Computed values

monoclinic Bi2MoO10Te2 (C2/c); r2SCAN+rVV10; magnetic moment 0.00 μB per atom
triclinic W3TeO12 (P1); DD-r2SCANH with spin-orbit coupling; theoretical band gap 3.90 eV